DFT results

Formula	Space group	System	Functional	Remark	ΔEf [eV atom⁻¹]
orthorhombic PbHfS3	Pnma	-	PET-OMat-S (machine-learned potential)	-	-1.17
triclinic GeSiS2Se2	P1	P1 order with 58% unlike pairs	DFT-PBE	doubtful: it includes the strain energy of another functional's geometry	-0.37